{"formula": "monoclinic Sr₂YZrAs₄", "sg": "P2/m", "xc": "r2SCAN+rVV10", "position of the reflectivity dip [nm]": 400, "dip reflectance [%]": 22}